First-principles data

InAs (F-43m) with a substitutional zinc concentration of 1.1×10²¹ cm⁻³ (6.25% of the indium sublattice), periodic impurity array (q = 0), undoped r2SCAN+rVV10 latt. params., w/o SOC
functional: LAK on r2SCAN geometries
remark: not checked against measurements
impurity scattering potential for holes (rms matrix element times cell volume) at q = 0.73 Å⁻¹ and 0.26 eV from the valence band edge: 40 eV Å³

Al-doped Si (Fd-3m, 7.7×10²⁰ cm⁻³, 1.56 at.% substitutional Al), neutral dopants in a periodic supercell, undoped r2SCAN lattice parameters, without SOC
functional: r²SCAN
remark: not checked against measurements
impurity scattering potential for holes (rms matrix element times cell volume) at q = 0.58 Å⁻¹ and 0.29 eV from the valence band edge: 76 eV Å³

hexagonal 2H-MoSe₂ (P63/mmc) with Se sites 1.56% occupied by As (5.0×10²⁰ dopants/cm³), layered bulk, neutral dopants in a periodic supercell, undoped r2SCAN+rVV10 lattice parameters, without SOC
functional: LAK on r2SCAN+rVV10 geometries
remark: not checked against measurements
impurity scattering potential for holes (rms matrix element times cell volume) at q = 0.95 Å⁻¹ and 0.30 eV from the valence band edge: 3 eV Å³

B-doped Si (Fd-3m, 3.9×10²⁰ cm⁻³, 0.781 at.% substitutional B), neutral dopants in a periodic supercell, undoped r2SCAN lattice parameters, without SOC
functional: LAK on r2SCAN geometries
remark: not checked against measurements
impurity scattering potential for holes (rms matrix element times cell volume) at q = 0.50 Å⁻¹ and 0.23 eV from the valence band edge: 18 eV Å³

Ga-site-doped GaN (P63mc, [Be]/([Be]+[Ga]) = 2.78%, N_Be = 1.2×10²¹ cm⁻³), neutral dopants in a periodic supercell, undoped r2SCAN lattice parameters, without SOC
functional: HSE06 on r2SCAN geometries
remark: not checked against measurements
impurity scattering potential for holes (rms matrix element times cell volume) at q = 0.61 Å⁻¹ and 0.17 eV from the valence band edge: 29 eV Å³

Si3Ge (P-4m2) with In on 12.5% of the Ge sites (1.5×10²¹ cm⁻³), ordered alloy, periodic array of neutral dopants, at the undoped r2SCAN lattice, no spin-orbit coupling
functional: HSE06 on r2SCAN geometries
remark: not checked against measurements
impurity scattering potential for holes (rms matrix element times cell volume) at q = 0.81 Å⁻¹ and 0.34 eV from the valence band edge: 150 eV Å³

hexagonal 2H-MoS₂ (P63/mmc) with S sites 2.08% occupied by P (7.7×10²⁰ dopants/cm³), layered bulk, neutral dopants in a periodic supercell, undoped r2SCAN+rVV10 lattice parameters, without SOC
functional: HSE06 on r2SCAN+rVV10 geometries
remark: not checked against measurements
impurity scattering potential for holes (rms matrix element times cell volume) at q = 0.66 Å⁻¹ and 0.62 eV from the valence band edge: 130 eV Å³

F-43m GaAs containing 6.9×10²⁰ cm⁻³ of Be_Ga defects (3.12% of Ga sites), neutral dopants in a periodic supercell, undoped r2SCAN lattice parameters, without SOC
functional: r²SCAN
remark: not checked against measurements
impurity scattering potential for holes (rms matrix element times cell volume) at q = 0.55 Å⁻¹ and 0.27 eV from the valence band edge: 20 eV Å³